[r²SCAN+rVV10] CaNiPN in P4/nmm, (100) surface, 9.0 Å film: electron work function = 3.40 eV
[GGA-PBEsol] LaRuSn in C2/m, (001) surface, 5.0 Å film: electron work function = 2.80 eV
[r²SCAN] tungsten diarsenide (WAs2) in C2/m, (010) surface, 9.9 Å film: electron work function = 4.84 eV
[WC] Zr3Rh2AuAl3 in P-62m, (10-10) surface, 6.3 Å film: electron work function = 3.55 eV
[rMS-RPBEl] SrPdAuSn2 in P4/nmm, (100) surface, 9.3 Å film: electron work function = 3.79 eV
[optPBE-vdW] ZrW2MoN2 in P4mm, (110) surface, 4.3 Å film: electron work function = 4.12 eV
[r²SCAN] HfAuIn in I4/mmm, (110) surface, 9.5 Å film: electron work function = 4.41 eV
[MVS] Zr2AuZn in P4/mmm, (110) surface, 6.6 Å film: electron work function = 3.84 eV
[vdW-DF-cx] MoPt3Pd3 in P6_3/m, (0001) surface, 11.2 Å film: electron work function = 5.36 eV
[DFT-LDA] ZrPd3 in I4/mmm, (100) surface, 4.0 Å film: electron work function = 4.75 eV
[r²SCAN] CaY2Te3 in Immm, (010) surface, 9.2 Å film: electron work function = 2.66 eV
[TM] ScAuAg in I4mm, (110) surface, 12.4 Å film: electron work function = 4.21 eV